Simulation summary

HSE06 run on SrTeO4 (Pbcn) finished: calculated band gap = 4.37 eV
r²SCAN run on Cu2Mo4O13 (copper molybdenum oxide) (P-1) finished: G = 17 GPa, E = 44 GPa